Calculated properties

Cs3SrSn2Br9 (P-3m1) was studied in r2SCAN+rVV10, where its electrons per atom (filled shells, Cs 5p) equals 6.0, its band centre from the valence band top (filled shells, Cs 5p) equals -8.67 eV, its electrons per atom (filled shells, Sn 5s) equals 1.9, its band centre from the valence band top (filled shells, Sn 5s) equals -5.47 eV, its electrons per atom (filled shells, Sn 5p) equals 1.5 and its electrons per atom (filled shells, Br 4p) equals 5.6.

Within DFT-r2SCAN, tetragonal Y8Zn intermetallic (I4/mmm, #139) is found to have a volume of 31.0 Å³ per atom.

Within DFT-r2SCAN, orthorhombic PrZn3 intermetallic (Pnma, #62) is found to have an absorption of a small sphere in water (400 to 700 nm) of 13 μm²/μm³ and an absorption of a small sphere in water (700 to 1350 nm) of 5.1 μm²/μm³.

cubic SrZrO3 (Pm-3m, #221) was studied in GW (G₀W₀@r2SCAN), where its calculated band gap equals 5.49 eV.

Cs2TlCuBr4 (Cmcm) was studied in r2SCAN+rVV10, where its calculated least direct gap with spin-orbit coupling equals 2.47 eV.

rhombohedral potassium tin phosphide (KSn2P2) (R-3m, #166) was studied in r2SCAN+rVV10, where its interband ε2 (3 eV) equals 7.8 and its interband ε2 (5 eV) equals 12.

Within r2SCAN+rVV10, triclinic C12H16N2O2S (P-1, #2) is found to have a mean electron effective mass of 5.60 electron masses.

triclinic C14H16O3S (P-1, #2) was studied in r2SCAN+rVV10, where its distance to the next valence band equals 0.00 eV.

CaPdIn4 (Pmma) was studied in DFT-r2SCAN, where its reflectance (450 nm) equals 72 %, its reflectance (550 nm) equals 70 %, its reflectance (633 nm) equals 72 % and its reflectance (650 nm) equals 72 %.

Within DFT-HSE06, monoclinic KY(SeO4)2 (C2/m, #12) is found to have a calculated band gap of 6.09 eV.

Within DFT-r2SCAN, Mg4N2S (Cmcm) is found to have a mean electron effective mass of 0.23 electron masses.

Within r2SCAN+rVV10, C9H11BrN2O3 (P-1) is found to have a shear modulus of 5.6 GPa, a Young's modulus of 15.0 GPa, a Poisson ratio of 0.34, a density of 1.83 g/cm³, a hydrostatic bulk modulus of 14.3 GPa and a universal anisotropy index of 5.6.

Sr16Mn8O29 (P1) was studied in r2SCAN+U, where its hole mass (at 20° from [110]) equals 13 m_e and its hole mass (at 20° from c) equals 16 m_e.

L21 Ru2FeSi was studied in DFT-r2SCAN, where its mean Bader basin volume (Ru) equals 15.3 Å³, its mean Bader basin volume (Fe) equals 9.3 Å³ and its mean Bader basin volume (Si) equals 10.7 Å³.

monoclinic Er2OS2 (P21/c, #14) was studied in DFT-r2SCAN, where its volume equals 18.6 Å³ per atom.

hexagonal Sc3PtAu2In3 intermetallic (P-62m, #189) was studied in DFT-r2SCAN (remark: metallic, and in good metals electrons carry most of the heat), where its bulk over shear modulus equals 2.34, its longitudinal sound speed equals 4.15 km/s, its transverse sound speed equals 2.17 km/s, its mean sound speed equals 2.42 km/s, its Debye temperature equals 266 K and its minimum lattice thermal conductivity equals 0.64 W/(m K).

orthorhombic zirconium carbide (Zr2C) (Pnma, #62) was studied in DFT-r2SCAN, where its electrons per atom (filled shells, Zr 4d) equals 2.9, its band centre from the Fermi level (filled shells, Zr 4d) equals -1.99 eV, its electrons per atom (filled shells, C 2p) equals 3.3 and its band centre from the Fermi level (filled shells, C 2p) equals -3.08 eV.

Within DFT-r2SCAN, orthorhombic Ti5Sn intermetallic (Cmmm, #65) is found to have a largest spin moment within a sphere of 0.98 μB.

monoclinic Cu2Al2SeS3 (C2, #5) was studied in DFT-r2SCAN, where its electron density of states mass equals 0.27 m_e, its effective density of conduction states at 300 K equals 3.4e+18 per cm³, its distance to the next conduction band equals 0.24 eV, its hole mass equals 1.2 m_e, its hole density of states mass equals 1.3 m_e and its effective density of valence states at 300 K equals 3.6e+19 per cm³.

tetragonal ZrOS (P4/nmm, #129) was studied in DFT-HSE06, where its calculated least direct gap equals 1.66 eV and its calculated band gap with spin-orbit coupling equals 1.61 eV.

Within r2SCAN+rVV10 shifted to the HSE06 gap, trigonal barium antimonide (Ba3Sb2) (P-3m1, #164) is found to have a refractive index at long wavelengths of 2.96, an electronic permittivity of 8.75, a refractive index at 589 nm of 3.25, a birefringence at long wavelengths of 0.111, a birefringence at 589 nm of 0.102 and an onset of direct absorption at 1 per μm of 1.14 eV.

Within DFT-r2SCAN, trigonal potassium scandium tin fluoride (KScSnF6) (P3, #143) is found to have an electrons per atom (filled shells, K 3p) of 6.0, a band centre from the valence band top (filled shells, K 3p) of -11.08 eV, an electrons per atom (filled shells, Sc 3d) of 1.0, a band centre from the valence band top (filled shells, Sc 3d) of -4.00 eV, an electrons per atom (filled shells, Sn 5s) of 1.8 and a band centre from the valence band top (filled shells, Sn 5s) of -2.80 eV.

Within DFT-r2SCAN, ScTi3Sn2N2 (P3m1) is found to have an elastic constant (C11) of 240 GPa, an elastic constant (C12) of 87.7 GPa, an elastic constant (C13) of 78.2 GPa, an elastic constant (C33) of 276 GPa, an elastic constant (C44) of 89.3 GPa and an elastic constant (C14) of -0.8 GPa.

tetragonal calcium lanthanum platinum germanide (CaLaPt5Ge2) (P4/mmm, #123) was studied in DFT-r2SCAN, where its field gradient Vzz (Ca) equals -1.98 ×10²¹ V/m², its field gradient's asymmetry (Ca) equals 0.00, its quadrupole coupling size (Ca) equals 1.95 MHz, its highest NQR line (Ca) equals 0.418 MHz, its field gradient Vzz (Ge) equals 4.22 ×10²¹ V/m² and its field gradient's asymmetry (Ge) equals 0.00.

monoclinic barium tin bismuth arsenide (Ba2SnBiAs) (P21/m, #11) was studied in r2SCAN+rVV10, where its states at Fermi level with spin-orbit coupling equals 0.10 per eV per atom.

orthorhombic Ac3As2Se (Immm, #71) was studied in r2SCAN+rVV10, where its interband ε2 (0.5 eV) equals 0.68, its interband ε2 (0.75 eV) equals 0.23, its interband ε2 (1 eV) equals 0.10, its interband ε2 (1.25 eV) equals 0.08, its interband ε2 (1.5 eV) equals 0.07 and its interband ε2 (2 eV) equals 2.1.

Within DFT-r2SCAN, rhombohedral lithium plutonium sulfide (LiPuS2) (R-3m, #166) is found to have a magnetisation of 0.68 T.

Within r2SCAN+rVV10, trigonal sodium strontium indium chloride (NaSrInCl6) (P-31c, #163) is found to have a distance to the next valence band of 0.00 eV.

Within DFT-r2SCAN, monoclinic LiTaAs2O6 (C2, #5) is found to have a mean electron effective mass of 2.70 electron masses.

triclinic C30H24MnN4O8 (P-1, #2) was studied in r2SCAN+rVV10, where its elastic constant (C11) equals 38.7 GPa, its elastic constant (C12) equals 16.2 GPa, its elastic constant (C13) equals 23.8 GPa, its elastic constant (C22) equals 17.5 GPa, its elastic constant (C23) equals 14.7 GPa and its elastic constant (C33) equals 41.9 GPa.

monoclinic LiN3O4·2H2O (C2/c, #15) was studied in r2SCAN+rVV10, where its elastic constant (C11) equals 66.8 GPa, its elastic constant (C12) equals 20.3 GPa, its elastic constant (C13) equals 5.1 GPa, its elastic constant (C22) equals 66.7 GPa, its elastic constant (C23) equals 8.6 GPa and its elastic constant (C33) equals 32.2 GPa.

Within r2SCAN+rVV10, triclinic C44H32 (P-1, #2) is found to have a calculated least direct gap of 1.05 eV.